Computed values

Within r2SCAN+rVV10, an ultrathin sheet of PtSnTiSe₆ (P312, #149) (4L) is found to have a CBM effective mass of 0.87 m₀. Within HSE12s, Fe₄ZnMnO₈ (F4̄3m, #216) is found to have a highest spin moment of any atom of 4.147 μ_B. IrKF₆ (R3̄m, #166) was studied in GGA-PBEsol (remark: doubtful: two programs disagree under PBEsol), where its highest spin moment of any atom equals 0.987 μ_B. Within HSE06, RuMo₅Nb₆ (001) (Immm, #71) (20.3 Å thick film) (remark: doubtful: it includes the strain energy of another functional's geometry) is found to have a surface formation energy of 3.02 J/m^2. Within GGA-PBEsol, substitutional Sc on the Zr site (ScZr) in CuZrHf₄ (P4/mmm, #123) (site fraction 1/4) is found to have a substitutional energy of 0.04 eV. Within GGA-PBEsol, RuW₂HfO₈ (Cmm2, #35) is found to have an E_f of -2.14 eV per atom. Within HSE06, neutral Ga on the Al site (GaAl) (site 1 of 2) in Al₂Ga₂B₃P₇ (Cm, #8) (42-site supercell, all Δμ = 0 relative to the elemental phases) (remark: doubtful: it includes the strain energy of another functional's geometry) is found to have a ΔEf of 0.39 eV. Ga₂CaSr (010) (Amm2, #38) (4.1 Å thick film) was studied in LDA (remark: doubtful), where its average DOS within approximately ±0.2 eV of the Fermi level equals 0.459 states/eV per atom. Within MACE-MPA-0 (machine-learned potential), Au substituting for Co (next to 6 Co, 2 Ni and 4 Pd) in Co3PdNi4 (Pmm2) (1 in 12) is found to have a substitutional energy of 0.59 eV. MgZnTe2 (Pna21) was studied in r2SCAN+D3(BJ)-ATM, where its calculated minimum direct energy gap equals 2.542 eV. Within r2SCAN+D3(BJ), PtSnHfS₆ (P3m1, #156) is found to have a lattice parameter along the a axis of 3.606 Å and a length of lattice vector c of 17.04 Å. CdTl₂GeS₄ (100) (I4̄2m, #121) (7.7 Å thick film) was studied in LDA, where its ionization potential equals 6.18 eV.